formula, space group, system, method, ΔE_f [eV]
NbTaCN, P63mc, "neutral vacant C site (Va_C), 32-atom supercell, elemental reference states", r²SCAN, 1.5